formula	space group	method	remark	heat of formation [eV/atom]
MgAgSn	P63/mmc, hexagonal	HSE06	doubtful: it relaxed to a cell whose proportions differ from the given one's by over 8%	-0.07
Co3Al2B2	Cmmm, orthorhombic	r2SCAN	-	-0.33
Na4HClBr2	P2/m, monoclinic	r2SCAN	-	-1.50
CoPtB2	Amm2	revTPSS	doubtful: it includes the strain energy of another functional's geometry	-0.15
K2Li2ZrTe4	C222, orthorhombic	PBEsol	-	-0.97
Sn2Ge5C	Cmm2	PBEsol+D3	-	0.35
MgTi2B6	P6/mmm, hexagonal	PBEsol	-	-0.75
ScPd2Si2	I4/mmm	RPA@r²SCAN	-	-0.78
SiGeO4	Pnc2	RPA@r²SCAN	-	-2.35
Ti2Ru3RhAl2	I-4m2, tetragonal	r2SCAN	-	-0.95
Hf4AlC2As	P-6m2	r²SCAN-L	-	-0.90
BaVAsO6	P312, trigonal	r²SCAN+D3(BJ)	-	-2.33
La7GaO12	P1, triclinic	PBEsol	-	-3.19
Sr2CuIn3	Cm, monoclinic	PBEsol	-	-0.37
Mg2AlIn3Se8	R-3m, rhombohedral	r2SCAN	-	-0.95
Pb3S2Se	P-3m1	RPA@r²SCAN	doubtful: it includes the strain energy of another functional's geometry	-0.68
InGa6P7	I-4m2, tetragonal	r2SCAN	-	-0.49
Ta2Ru2NiCo3	C2/m, monoclinic	r2SCAN	-	-0.13
SrMgGaAl2	Imm2	MS0	doubtful: it includes the strain energy of another functional's geometry	-0.32
Al3ScO6	R-3, rhombohedral	PBEsol	-	-3.02
Ra4TeSeF4	Cmmm, orthorhombic	PET-MAD-S 1.6 (machine-learned potential)	-	-3.21
Hf2TiTe6	C2/m, monoclinic	HSE06	doubtful: it includes the strain energy of another functional's geometry	-0.94
AgCu2I4	P-42m, tetragonal	PET-MAD-S 1.6 (machine-learned potential)	-	-0.38
Zr2InN	R-3m	SCAN	doubtful: it includes the strain energy of another functional's geometry	-1.24